DFT results

inverse perovskite barium lithium fluoride | HSE06+D3 | lattice constant a: 3.944 Å; vs lab value: a = 3.996 Å (inverse cubic perovskite, X-ray powder diffraction)
monoclinic Ba2ZnV2O8 [P21/c, no. 14] | r2SCAN+D4 | lattice constant a: 7.900 Å | lattice constant b: 16.137 Å | lattice constant c: 6.140 Å | cell angle β: 90.46 degrees